Computed values

When the loss of Cl⁻ from TiOCl₂ on gas-phase electron attachment to leave neutral TiOCl is calculated with ωB97M-V//ωB97X-D3(BJ) (remark: not checked against measurements; unsure, as CCSD(T) disagrees), the thermochemical threshold energy at 0 K is 0.82 eV.

We ran r2SCAN-D4//ωB97X-D3(BJ) on the gas-phase dissociative ionization e⁻ + ZnCpEt → ZnCp⁺ + C2H5 + 2 e⁻ (remark: not checked against measurements) and found that its thermochemical threshold energy at 0 K is 10.33 eV.

We ran PBE0-D3(BJ)//ωB97X-D3(BJ) on the gas-phase dissociative ionization e⁻ + TeMe(SiH3) → TeMe⁺ + SiH3 + 2 e⁻ (remark: not checked against measurements) and found that its thermochemical threshold energy at 0 K is 10.91 eV.

We ran CCSD(T)//ωB97X-D3(BJ) on the gas-phase ion-pair formation e⁻ + SbOCl → SbO⁺ + Cl⁻ + e⁻ (remark: not checked against measurements) and found that its thermochemical threshold energy at 0 K is 7.84 eV.